Simulation summary

According to r²SCAN+rVV10, chalcopyrite cadmium germanium phosphide has a κL along the highest-κ direction at room temperature (r2SCAN, BTE) of 14.24 W/m·K.
At the r2SCAN meta-GGA level, PaSc2Fe (space group Cmcm, No. 63) shows a ρ of 7.38 g/cm3, an energy relative to competing phases of 56 meV per atom, an atomization energy per atom of 4.79 eV/atom and a density of states at the Fermi energy of 1.07 per eV per atom.